First-principles data

When Y3PtAu2 (space group P4/mmm) is calculated with r2SCAN meta-GGA, the L* value is 67, the CIE 1976 a* coordinate is 12, the color parameter b* is 10 and the CIELAB chroma is 16. When Ca2Ni2Zn3 (space group C2/m) is calculated with r2SCAN meta-GGA, the L* value is 78, the CIE 1976 a* coordinate is 3, the color parameter b* is 4 and the CIELAB chroma is 5.